Computed values

| Compound | Symmetry | System | Theory | Remark | Result |
|---|---|---|---|---|---|
| In2GaAlP4 | P3m1 | Hg substituting for Al, 1 in 4 | DFT (PBE) | - | substitution energy E_sub 2.13 eV |
| SnCdNa2Se4 | No. 12 | (010) slab, t_film = 8.0 Å | PBE0@PBE | - | EA 3.33 eV |
| Ba2BiTaO6 | C2/m | (010) surface, 6.1 Å film | r2SCAN meta-GGA | - | EA 2.08 eV |
| Al2CS | No. 160 | point defect Ge_Al (3-fold site), with 7.14% germanium | DFT (PBE) | doubtful | total spin moment m_s of the cell 0.109 Bohr magnetons; maximum local spin moment 0.015 Bohr magnetons |
| In4Te2SeS | - | 2D form | DFT (PBEsol) | - | EA 4.36 eV |
| Lu2Mg | No. 155 | - | DFT (PBEsol) | - | mass per unit volume 7.901 g cm⁻³; average nearest-neighbor distance 3.310 angstrom; unit-cell parameter a 5.759 angstrom; c 16.43 angstrom; average nearest-neighbor distance around Lu (CN = 12) 3.335 angstrom |
| HfWO4 | Cmmm | (010) surface, 10.4 Å film | r2SCAN meta-GGA | doubtful: it includes the strain energy of another functional's geometry | surface formation energy 1.12 J/m² |
| AlAs | - | (110)-cut slab, approx. thickness 12 Å, Sb instead of the outermost As | DFT-LDA | - | ionization potential (IP) 4.97 eV |
| HgPbSe2 | No. 160 | 2D form, 1L | PBEsol+D3 | - | computed electronic band gap 0.42 eV |
| MoSiC2 | No. 115 | point defect Si_C⁰, 32-atom supercell, referenced to the pure elements | DFT (PBEsol) | - | ΔE_f 0.28 eV |
| ordered Ge1.5Si1.5N4 | No. 6 | point defect Al_Ge (site 2 of 3), site fraction 1/6 | DFT (PBEsol) | - | computed largest energy gap near the Fermi level 3.343 eV; computed energy gap between occupied and unoccupied states 0.000 eV |
| Si | No. 2 | point defect P_Si (site 2 of 4), site fraction 1/32 | DFT (PBE) | - | unit-cell parameter a 3.900 angstrom; cell length b 6.331 angstrom; c 7.188 angstrom; mean distance between the dopant and its 4 nearest neighbours 2.401 angstrom; change in average atomic volume -0.419 % |
| GeSb2STe3 | No. 160 | - | AM05 | doubtful: it includes the strain energy of another functional's geometry | formation energy from the elements -0.15 eV/atom |
| TiNbRu4Al2 | R-3m | - | DFT (PBEsol) | - | average DOS within approximately ±0.2 eV of the Fermi level 0.547 states/eV per atom; Voigt–Reuss–Hill shear modulus 109.8 GPa; E_Hill 285.6 GPa; C11 384.3 GPa; C12 165.4 GPa; C13 164.2 GPa |
| SrCeO3 | P3m1 | (11-20) surface, 5.8 Å film | DFT (PBE) | - | ionization potential (IP) 4.23 eV |
| Ta3Nb2VN6 | P-6 | - | r2SCAN+rVV10 | - | average DOS within approximately ±0.4 eV of the Fermi level 0.151 states/eV per atom |